{"compound": "ordered LaAs0.8Sb0.2", "space_group": "I4/mmm", "method": "r²SCAN", "volume [Å³/atom]": 30.9}
{"compound": "O1-NiO2", "space_group": "P-3m1", "system": "relaxed from P-3m1", "method": "PBE0", "calculated band gap [eV]": 3.03}
{"compound": "ScNbRu", "space_group": "Pmmm", "method": "r²SCAN", "energy of formation [eV/atom]": -0.31}
{"compound": "In2CuAu2Ni", "space_group": "P3m1", "method": "sX-LDA", "calculated band gap [eV]": 0.00}
{"compound": "GaCu2AuS4", "space_group": "Ama2", "method": "HSE06", "calculated band gap [eV]": 0.00}
{"compound": "MnAg2TeO6", "space_group": "R3", "method": "LAK", "mean electron mass [m_e]": 0.52}
{"compound": "Al6Ni2Co3Rh", "space_group": "I4/mmm", "method": "LDA", "remark": "doubtful: it includes the strain energy of another functional's geometry", "energy of formation [eV/atom]": -0.73}
{"compound": "InCs2Sb", "space_group": "P21/m", "method": "r²SCAN", "remark": "doubtful", "mean electron mass [m_e]": 1.03}